Mg4RhNi (#123), neutral V_Rh defect, supercell size: 24 atoms / HSE / near-Fermi-level density of states (DOS, window half-width ≈ 0.4 eV): 0.365 states/eV per atom
La2LuScO6 (#187), S_O defect (next to 3 Lu), 1 of 24 replaced / DD-r2SCANH / calculated widest DOS gap near the Fermi level EF: 4.979 eV / calculated ε(lowest unoccupied) − ε(highest occupied): 4.979 eV
φ-Mn3Al10, Ga_Al defect (13-fold site), 1 of 20 replaced / r²SCAN / near-Fermi-level density of states (DOS, window half-width ≈ 0.4 eV): 0.389 states/eV per atom / spin polarization ratio near the Fermi energy: -14.23 % / net magnetic moment of the simulation cell (spin only): 10.69 μ_B / maximum spin magnetic moment on a single atom: 2.138 μ_B
V4Ru4Ir5 (#87), (100)-oriented surface, 9.7 Å thick film / HSE12s (remark: doubtful: it includes the strain energy of another functional's geometry) / surface energy: 3.48 J/m²
Ni6TiSi2Ge2 (#38) / HSE / formation enthalpy: -0.52 eV atom⁻¹
Cu5Sb, slab model of the (010) surface, ~8 Å thick, outermost Sb replaced by Bi / r²SCAN / WF: 4.14 eV
Cd3SnSe4 (#121), (100)-oriented surface, 9.4 Å thick film / r²SCAN / surface energy: 0.64 J/m²
Cs2CuAuI6 (#139), (100)-oriented surface, 16.1 Å thick film / vdW-DF2 / calculated lowest direct band-gap energy E_dir: 1.009 eV
Ti3Te4, slab model of the (110) surface, ~7 Å thick, outermost Te replaced by Se / GGA-PBEsol / near-Fermi-level density of states (DOS, window half-width ≈ 0.2 eV): 0.908 states/eV per atom / spin polarization ratio near the Fermi energy: 8.49 % / maximum spin magnetic moment on a single atom: 0.273 μ_B
TiNb3C2N2 (#139) / PET-OMat-S (machine-learned potential) / lowest optical phonon frequency at Γ (imaginary shown as negative): 65.61 cm^-1
Ta2CrB6 (#191), Al_B defect (site 1 of 2), 1 of 24 replaced / HSE / substitutional energy: 4.85 eV
YZnSn2, (100) film, about 9 Å thick, with In for the outermost Sn / HSE / calculated Eg: 0.00 eV
MoCo8 (I4/mmm) / PBEsol+DMFT / largest lasting magnetic moment of any d shell in the paramagnetic regime: 0.472 μ_B / largest instantaneous d-shell magnetic moment: 1.764 μ_B / quasiparticle mass enhancement: 1.808
MgCd5S4Te2 (#8), Au_Cd defect (site 3 of 5), 1 of 15 replaced / r2SCAN+D3(BJ) (remark: doubtful) / substitutional energy: 1.97 eV
cubic rubidium hexafluorotitanate(IV) (#225) / HSE / calculated widest DOS gap near the Fermi level EF: 7.324 eV / calculated ε(lowest unoccupied) − ε(highest occupied): 7.324 eV
Nb3S (#5), N_S defect, 1 of 8 replaced / HSE / substitutional energy: 1.85 eV
YbZn2As2 (#164), (11-20)-oriented surface, 8.3 Å thick film / HSE / calculated Eg: 1.21 eV
ordered In0.75Ga0.25P0.75Sb0.25 (#38), (010)-oriented surface, 20.9 Å thick film / HISS / calculated lowest direct band-gap energy E_dir: 1.014 eV
Sr2HfPtO6 (#12), neutral O_i defect, 30-atom supercell, elemental reference states / r²SCAN / defect formation energy: 1.51 eV
Mg4AlSn (P4/mmm), (101) surface, 15.4 Å film / r²SCAN / surface energy: 0.59 J/m²
LaTa2Fe3 (#123) / AM05 / near-Fermi-level density of states (DOS, window half-width ≈ 0.2 eV): 0.858 states/eV per atom
HfTa6Mo2 (#12) / r2SCAN+SOC / near-Fermi-level density of states (DOS, window half-width ≈ 0.2 eV): 0.945 states/eV per atom
Nb6Mo2CoNi3Cu4 (#42) / r²SCAN / formation enthalpy: 0.10 eV atom⁻¹
Ti2AgAl3 (#38), neutral V_Al defect (site 3 of 3), 36-atom supercell, elemental reference states / PET-OMat-S (machine-learned potential) / defect formation energy: 2.53 eV
HfTaS2Se2 (#8), 2D sheet, number of layers: 1 / r2SCAN+SOC (remark: doubtful) / WF: 5.32 eV
BaAl2S4 (barium aluminum sulfide) (#125), (100)-oriented surface, 3.8 Å thick film / HSE / surface energy: 0.24 J/m²
CaMnFeSi2 (#119), (100)-oriented surface, 3.8 Å thick film / r²SCAN / surface energy: 1.48 J/m²
ordered MgSe0.25Te0.75 (#38) / r²SCAN / volume per atom: 31.7 Å^3/atom
ordered Nb2MoSi0.5Ge1.5 (#38) / r²SCAN / volume per atom: 16.0 Å^3/atom
rock-salt scandium monoselenide (#225), Mo_Sc defect, 1 of 16 replaced / rev-vdW-DF2 / near-Fermi-level density of states (DOS, window half-width ≈ 0.4 eV): 0.627 states/eV per atom
ordered Mg0.25Zn0.75S0.5Te0.5 (#6) / r²SCAN / lattice parameter a: 6.675 Å / b lattice parameter: 4.090 Å / unit-cell parameter c: 7.248 Å / conventional unit cell angle β: 90.44 °
BeAl2SiN4 (#121), Zn_Al defect, 1 of 16 replaced / r²SCAN / net magnetic moment of the simulation cell (spin only): 1 μ_B / maximum spin magnetic moment on a single atom: 0.125 μ_B